Simulation summary

formula; space group; case; functional; result
SnGeO4; I-4m2; -2.4% biaxial strain in the (001) plane, other dimensions held; r2SCAN; "strain energy E_s 20.84 meV atom⁻¹; ⟨σ_∥⟩ (tension positive) -11.73 GPa"
ordered Ga₀.₅Al₀.₅P; R3m, no. 160; ε_biax = +0.75% in the (0001) plane; N12; "strain energy E_s 1.303 meV atom⁻¹; ⟨σ_∥⟩ (tension positive) 1.513 GPa"
AlIn3N2PAs; P1; -2% uniaxial strain along [001]; PET-MAD-S 1.6 (machine-learned potential); "strain energy E_s 2.896 meV atom⁻¹; uniaxial stress σ (positive in tension) -2.449 GPa"
H₂HgNCl; Pmma, no. 51; -1% strain applied along the [010] axis; rVV10; "strain energy E_s 0.095 meV atom⁻¹; uniaxial stress σ (positive in tension) -0.195 GPa"
ordered InP₀.₂Sb₀.₈; R3m, no. 160; ε_biax = -1.5% in the (0001) plane; HISS; "strain energy E_s 5.136 meV atom⁻¹; ⟨σ_∥⟩ (tension positive) -1.735 GPa"
A15 Ta₃Sn; -; ε_biax = -1.2% in the (001) plane; PET-OMat-S (machine-learned potential); "strain energy E_s 3.955 meV atom⁻¹; ⟨σ_∥⟩ (tension positive) -3.230 GPa"
BeZnSe2; P3m1; -1.5% uniaxial strain along [0001]; r2SCAN; "strain energy E_s 2.098 meV atom⁻¹; uniaxial stress σ (positive in tension) -2.235 GPa"
RbMgBi; P4/nmm, no. 129; ε_biax = -1.5% in the (110) plane; r2SCAN; "strain energy E_s 2.415 meV atom⁻¹; ⟨σ_∥⟩ (tension positive) -0.745 GPa"
SiC; Cmmm; +2.25% shear strain between [010] and [100]; vdW-DF3-opt1; "strain energy E_s 0.267 meV atom⁻¹; shear stress 0.278 GPa"
Ag2ScInS4; I-4; +3.6% shear strain between [001] and [100]; PET-MAD-S 1.6 (machine-learned potential); "strain energy E_s 1.521 meV atom⁻¹; shear stress 0.525 GPa"
ordered Mg₀.₅Cd₀.₅Se; R3m, no. 160; -3.6% axial strain along [0001] at fixed cross-section; SevenNet-0 (machine-learned potential); "strain energy E_s 8.097 meV atom⁻¹; uniaxial stress σ (positive in tension) -2.526 GPa"
Ba₂ZnTe₂F₂; P4̄m2, no. 115; +1.12% shear, axes [001] and [100]; r2SCAN; "strain energy E_s 0.323 meV atom⁻¹; shear stress 0.345 GPa"
Ru₃RhSn₈; P422, no. 89; ε_biax = +2% in the (100) plane; MACE-MPA-0 (machine-learned potential); "strain energy E_s 10.20 meV atom⁻¹; ⟨σ_∥⟩ (tension positive) 3.976 GPa"
3R-silver indium oxide; -; -1.2% strain applied along the [11̄00] axis; rMS-RPBEl; "strain energy E_s 0.785 meV atom⁻¹; uniaxial stress σ (positive in tension) -1.658 GPa"
InGa₃As₂Sb₂; R3m, no. 160; ε_biax = -3% in the (112̄0) plane; PBEsol; "strain energy E_s 17.63 meV atom⁻¹; ⟨σ_∥⟩ (tension positive) -3.445 GPa"
Mo₂SSe₂Te; R3m, no. 160; ε_biax = -2.4% in the (0001) plane; rVV10; "strain energy E_s 15.54 meV atom⁻¹; ⟨σ_∥⟩ (tension positive) -4.963 GPa"
HgB₂C₈N₈; P3̄m1, no. 164; ε_biax = +3% in the (0001) plane; rVV10; "strain energy E_s 3.720 meV atom⁻¹; ⟨σ_∥⟩ (tension positive) 1.181 GPa"
GeS2; P3121; +1.5% biaxial strain in the (0001) plane; CHGNet 0.3.0 (machine-learned potential); "strain energy E_s 0.964 meV atom⁻¹; ⟨σ_∥⟩ (tension positive) 0.336 GPa"
HfSeH₂; R3̄m, no. 166; ε_biax = -1% in the (0001) plane; r2SCAN+D3(BJ); "strain energy E_s 2.077 meV atom⁻¹; ⟨σ_∥⟩ (tension positive) -2.672 GPa"
tin carbide (SnC); P4₂/mnm, no. 136; +1% strain applied along the [001] axis; rev-vdW-DF2; "strain energy E_s 1.184 meV atom⁻¹; uniaxial stress σ (positive in tension) 2.276 GPa"
Ac₂YTl₃Te₆; C2/m, no. 12; ε_biax = -1% in the (010) plane; PBEsol; "strain energy E_s 1.413 meV atom⁻¹; ⟨σ_∥⟩ (tension positive) -0.629 GPa"
NaCuC₂; P4/mmm, no. 123; (110) in-plane biaxial strain of +2%, no out-of-plane cell relaxation; r2SCAN+D4; "strain energy E_s 10.06 meV atom⁻¹; ⟨σ_∥⟩ (tension positive) 4.532 GPa"
ordered Sc₀.₅In₀.₅N; I4₁/amd, no. 141; ε_biax = +1.5% in the (001) plane; r2SCAN; "strain energy E_s 4.829 meV atom⁻¹; ⟨σ_∥⟩ (tension positive) 4.373 GPa"
TaCo₂B₂; I4/mmm, no. 139; ε_biax = -2.25% in the (110) plane; SevenNet-l3i5 (machine-learned potential); "strain energy E_s 16.25 meV atom⁻¹; ⟨σ_∥⟩ (tension positive) -12.12 GPa"